Computed values

| compound | system | theory | remark | result |
|---|---|---|---|---|
| α-cristobalite SiO2 (101) with silanol number α_OH = 4.9 nm⁻² (single silanols) | O atom (in C4H11OSi; bonded to C and Si; accepting 2 H bonds from O) of the adsorbed product of the step O-H* + SiMe3(OEt) → O-SiMe2(OEt)* + CH4, coverage = 0.61/nm2 | PBEsol ΔSCF on r2SCAN+rVV10 geometries | not checked against measurements; the product may have lower forms | core-level O 1s binding-energy shift (relative to O bonded to C and Si in gaseous SiMe3(OEt)) 0.98 eV |
| amorphous 1:3:2 indium-gallium-zinc oxide | O atom (neighbours Ga at 1.88 Å (which has 4 O), Ga at 1.98 Å (4 O), Zn at 2.03 Å (4 O); 2.73 Å from the defect) at interstitial H (charge -1; as H on metal; nearest metals Ga at 1.6 Å, Zn at 2.0 Å, Ga at 2.6 Å, Ga at 2.9 Å and Ga at 3.0 Å) | r2SCAN ΔSCF | not checked against measurements; a learned potential made the glass; usually not the lowest form at this charge; without the cell's charged background, about 0.2 eV higher per unit of positive charge | O 1s BE shift vs. mean O BE of the defect-free film -0.06 eV |
| SiO2 film on the Si(110) substrate | O atom (bonded to 2 Si at 1.61 to 1.62 Å with an angle of 153°; 2.5 Å from the defect's centre; 4.9 Å into the amorphous SiO2 from the interface) at an O vacancy (charge 0; 5.5 Å into the amorphous SiO2 from the interface) in a stack | HSE06 ΔSCF | atoms' shifts narrowly missed their lab check; one small model of the interface | O 1s CLS vs. mean BE inside defect-free a-SiO2 -0.10 eV |
| low-density a-InGaZnO4 (ρ = 5.24 g/cm³) | O atom (of a hydroxyl; neighbours Ga at 2.00 Å (which has 5 O), In at 2.16 Å (5 O); H at 0.974 Å; 0.97 Å from the defect) at interstitial H (charge -1; as a hydroxyl; nearest metals Ga at 2.5 Å, Ga at 2.7 Å, In at 2.7 Å, Ga at 3.3 Å and Zn at 3.3 Å) | r2SCAN ΔSCF | a learned potential made the glass; metals trap two of the electrons, and in HSE06 such forms are almost never as stable as charge +1; includes a lasting rearrangement of the glass; without the cell's charged background, about 0.2 eV higher per unit of positive charge | O 1s BE shift vs. mean O BE of the defect-free film 0.47 eV |